Cs2NaMnF6 (Fm-3m): calculated and measured properties

### Lattice constant a
| source | value | notes |
|---|---|---|
| GGA-PBEsol | 8.669 Å | calculated |
| GGA-PBE | 8.863 Å | calculated |
| lab | 8.762 Å | cubic elpasolite, high-pressure form |